Calculated properties

r2SCAN+D3(BJ) gives MgSn$_{2}$Bi$_{2}$ (#166) a calculated E$_{g}$ of 0.00 eV.
SCAN predicts that ordered ScInSe$_{1.5}$Te$_{1.5}$ (#6) (P = 4 GPa) has a calculated E$_{g}$ of 0.00 eV.
TM gives KHCl2 (R-3m) a calculated E$_{g}$ of 5.49 eV.
HSE predicts that Mo$_{5}$Ge$_{3}$ (#140) (+0.75% shear, axes [100] and [001]) has a calculated E$_{g}$ of 0.00 eV. Experiment gives unstrained Mo5Ge3 (I4/mcm) a band gap of 0 eV (metallic, no gap).
HSE06+D3 predicts that PoBiBr (P3m1) (+3% uniaxial strain along [11-20]) has a calculated E$_{g}$ of 1.15 eV.
HSE gives CdGePSb (#24) (constrained to the CdGePAs lattice) a calculated E$_{g}$ of 0.93 eV.
HSE predicts that Nb$_{3}$GaN (#63) has a calculated E$_{g}$ of 0.00 eV.
DD-RSH-CAM gives RbNaCdTe$_{2}$ (#10) a calculated E$_{g}$ of 2.65 eV.
HSE gives Ga$_{2}$AlNSb$_{2}$ (#156) a calculated E$_{g}$ of 0.00 eV.
HSE gives LaFeSi$_{3}$ (#107) (-4.5% strain along the [110] axis, no transverse cell relaxation) a calculated E$_{g}$ of 0.00 eV.
SG4 predicts that Cs2NiTeO6 (P-3m1) has a calculated E$_{g}$ of 1.33 eV.
r2SCAN0 predicts that ordered In$_{0.5}$Ga$_{0.375}$Al$_{0.125}$Sb (#115) has a calculated E$_{g}$ of 1.24 eV.
HSE gives La$_{3}$Ga (#123) (remark: doubtful: it relaxed to a cell whose proportions differ from the given one's by over 8%) a calculated E$_{g}$ of 0.00 eV. When La3Ga (Cu3Au type, Pm-3m) is measured, the band gap is 0 eV (a metal, no gap).
GW (G0W0 from r2SCAN) predicts that CO2 (P42/mnm) (started as P41212) has a calculated E$_{g}$ of 10.70 eV.
B3PW91 gives ordered Mg$_{0.4}$Cd$_{0.2}$Zn$_{0.4}$Se (#119) (constrained to the Mg$_{2}$CdZn$_{2}$S$_{5}$ lattice) a calculated E$_{g}$ of 3.52 eV.
optB88-vdW gives h-ditungsten trinitride (P = 4.5 GPa) a calculated E$_{g}$ of 0.00 eV.
LDA predicts that MoRu$_{3}$Co$_{2}$ (#187) has a calculated E$_{g}$ of 0.00 eV.
GGA-PBEsol predicts that Co$_{3}$Ni$_{4}$Pt (#10) has a calculated E$_{g}$ of 0.00 eV.
HSE gives Sr$_{3}$Ru$_{2}$Se$_{7}$ (#139) a calculated E$_{g}$ of 0.00 eV.
r²SCAN gives CuAgBiF8 (Cm) (-0.75% uniaxial strain along [100]) (remark: doubtful: the gap is so narrow that the bands may be crossed or inverted) a calculated E$_{g}$ of 0.09 eV.
B3PW91 gives ScBiO$_{3}$ (#9) (+0.75% axial strain in the [001] direction) a calculated E$_{g}$ of 4.23 eV.
optB88-vdW gives 2H-YCuO$_{2}$ ((10$\bar{1}$0) plane strained biaxially by +2.4%, remaining dimensions unchanged) a calculated E$_{g}$ of 2.59 eV. Experiment gives unstrained YCuO2 (phase not stated) an optical gap of 3.5 eV.
r2SCAN+D3(BJ)+SOC predicts that Zn3Al4Ga (R-3m) has a calculated E$_{g}$ of 0.00 eV.
HSE gives hafnium monoxide (HfO) (#109) (remark: doubtful) a calculated E$_{g}$ of 0.25 eV.